In$_2$Ti$_2$O$_7$ (C2/m, #12) was studied in hybrid DFT (HSE06), where its calculated band-gap energy equals 4.88 eV.
Within DFT-PBEsol, the (100) surface of Ca2MgSe3 (Immm) (8.1 Å film) is found to have a calculated band-gap energy of 1.40 eV.
Within r2SCAN+SOC, TiNb$_2$Ru$_3$(10-10) (P-3m1, #164) (thickness t = 11.4 Å) is found to have a calculated band-gap energy of 0.00 eV.
SrS$_3$(100) (Aea2, #41) (thickness t = 16.9 Å) was studied in DFT-PBEsol, where its calculated band-gap energy equals 0.92 eV.
Within DFT (r2SCAN), Ta$_2$SbO$_7$F (Cmmm, #65) is found to have a calculated band-gap energy of 2.13 eV.
Zr$_2$TaC$_2$N (P3m1, #156) was studied in DFT (r2SCAN), where its calculated band-gap energy equals 0.00 eV.
Within HSE06+D3(BJ), an atomically thin sheet of In$_2$SSe$_2$ (C2/m, #12) (1-layer slab) is found to have a calculated band-gap energy of 2.46 eV.
The (010) surface of Ba2AuN2 (C2/c) (6.4 Å film) was studied in DFT-PBEsol (remark: doubtful: the cells may differ in a second way, such as a distortion that only some of them made, so their differences needn't come from the stated change), where its calculated band-gap energy equals 0.00 eV.
LaIrAl(010) (Pnma, #62) (thickness t = 6.4 Å) was studied in hybrid DFT (HSE06), where its calculated band-gap energy equals 0.00 eV.
Within PBEsol+U, a thin (001)-oriented layer of MgY$_2$Se$_3$ (ca. 9 Å thick, in the ordered crystal's own setting) is found to have a calculated band-gap energy of 0.00 eV.
Within hybrid DFT (HSE06), Tl$_2$MnBr$_2$Cl$_4$ (I4/mmm, #139) is found to have a calculated band-gap energy of 0.92 eV.
Within DFT-PBEsol, B$_3$PAsSb(010) (Cm, #8) (thickness t = 5.1 Å) is found to have a calculated band-gap energy of 0.00 eV.
Cu$_2$Sn$_3$(0001) (P6$_3$/mmc, #194) (thickness t = 12.6 Å) was studied in DFT (LDA), where its calculated band-gap energy equals 0.00 eV.
Within r2SCAN+SOC, TiV$_2$WN$_2$(100) (Imm2, #44) (thickness t = 3.9 Å) is found to have a calculated band-gap energy of 0.00 eV.
SrAgCu$_2$Sb$_2$(10-10) (P-3m1, #164) (thickness t = 15.2 Å) was studied in hybrid DFT (HSE06), where its calculated band-gap energy equals 0.00 eV.
A thin (10-10)-oriented layer of BaO (thickness ~8 Å, Ca replacing the outermost Ba atoms) was studied in HISS+SOC, where its calculated band-gap energy equals 3.30 eV.